DFT results

HSE06 run on Pb2SnGeTe4 (P1) finished: computed band gap = 0.96 eV
HSE06 run on NaCoPtO4 (P4122) finished: computed band gap = 3.69 eV
HSE06 run on InSbSeS2 (R-3m) finished: computed band gap = 1.18 eV
r2SCAN run on Cd2SnTe3 (R3m) finished: computed band gap = 1.06 eV